DFT results

Compound; Case; Theory; Remark; Solute-induced increase in specific grain boundary resistance [fΩ m²]; Area-normalized resistance [fΩ m²]; Mean electron reflection probability [%]; Areal Landauer conductance [×10¹⁵ S/m²]
H-decorated Σ13(510)/[001] STGB in bcc-Mo; interstitial segregant, 3.95 atoms/nm² of boundary; LAK + Landauer transport; "the same calculation in r2SCAN missed its lab check on pure metals' clean boundaries; may not be converged"; -0.080; 0.544; 39.4; 0.7237
titanium at the Σ13 (431) symmetric tilt boundary about the [1̄11] axis in fcc copper; substitutional (Cu replaced), solute loading 1.02 atoms per nm²; LAK + Landauer transport; "the same calculation in r2SCAN missed its lab check on pure metals' clean boundaries; may not be converged"; 0.129; 0.276; 24.2; 0.8758
Mg-doped (101̄1)[12̄10] symmetric tilt grain boundary in hcp Ru; substitutional (Ru replaced), solute loading 7.6 atoms per nm²; r2SCAN + Landauer transport; "this method missed its lab check on pure metals' clean boundaries; may not be converged"; 0.768; 1.05; 63.1; 0.5996
Ta at the Σ11 (113)[1-10] symmetric tilt grain boundary in fcc Rh; substituting for Rh, 2.78 solute atoms per nm²; PBEsol + Landauer transport; "the same calculation in r2SCAN missed its lab check on pure metals' clean boundaries; the solute hardly binds there; the solute's site lies off the boundary plane; may not be converged"; 0.11; 0.311; 42.1; 1.356
Cl-decorated Σ3(111)/[11̄0] coherent twin GB in fcc-Ir; substitutional (Ir replaced), solute loading 3.12 atoms per nm²; LAK + Landauer transport; "the same calculation in r2SCAN missed its lab check on pure metals' clean boundaries; may not be converged"; 0.263; 0.363; 40.2; 1.108
Si substituting for Al at the Σ3 (111)[1-10] symmetric tilt grain boundary in CsCl-type NiAl; 3.52 solute atoms per nm²; PBEsol + Landauer transport; "the same calculation in r2SCAN missed its lab check on pure metals' clean boundaries; may not be converged"; 0.084; 0.764; 45.3; 0.5931